Computed values

CaV₂O₄ in Fddd | r2SCAN+U | magnetic moment per atom 0.00 μ_B/atom
ZrRhAs in F4̄3m | r²SCAN | magnetic moment per atom 0.00 μ_B/atom
YMn₂Si₂ in I4/mmm | r²SCAN | magnetic moment per atom 0.00 μ_B/atom
half-Heusler LiCaAs | r²SCAN | magnetic moment per atom 0.00 μ_B/atom
Sc₅GeS₄ in I4/m | r²SCAN | magnetic moment per atom 0.00 μ_B/atom
AuCd-type MoPt | revTPSS | magnetic moment per atom 0.00 μ_B/atom
Ba₆ZrS₈ in Fm3̄m | r²SCAN | magnetic moment per atom 0.00 μ_B/atom
Nb4VO12 in P1 | r2SCAN+U (remark: the magnetic order is undecided) | magnetic moment per atom 0.06 μ_B/atom
Li₆Ti₂O₇ in C2/c | r²SCAN | magnetic moment per atom 0.00 μ_B/atom
Ga2VO4 in Imma | r2SCAN+U | magnetic moment per atom 0.00 μ_B/atom
KBa₂Ga₂F₁₁ in I4/mmm | r²SCAN | magnetic moment per atom 0.00 μ_B/atom
Zr₅Pb₃ in P6₃/mcm | r²SCAN | magnetic moment per atom 0.00 μ_B/atom